Simulation summary

When Hg5SSeTe3 (R3m, rhombohedral) (-1% uniaxial strain along [0001]) is calculated with PBEsol (remark: without LO-TO splitting), the highest phonon wavenumber at q = 0 (without LO–TO splitting) is 242 cm^-1.